First-principles data

* 4H-silicon carbide, Mg–P defect pair (Mg_Si–P_Si), 4H polytype, charge +1, spin 1, on the quasi-cubic site of Si and the quasi-cubic site of Si, about C1 symmetry, nucleus: C with 4 Si at 1.88 to 1.90 Å, 2.88 Å from the atom with the most spin: DD-PBE0 on HSE06 geometries ¹³C Fermi contact term a 5.24 MHz, axial component b of the carbon-13 hyperfine tensor (A∥ = a + 2b) 4.26 MHz, Voronoi atomic spin population ρ 0.076 electrons
* cubic diamond (carbon), substitutional Re (Re_C), charge 0, spin 1/2, about D2d symmetry, nucleus: C with 4 C at 1.52 to 1.54 Å, 5.06 Å from the atom with the most spin, mean of 4 alike: PBEsol on HSE06 geometries ¹³C Fermi contact term a 2.89 MHz, axial component b of the carbon-13 hyperfine tensor (A∥ = a + 2b) 0.25 MHz, Voronoi atomic spin population ρ 0.002 electrons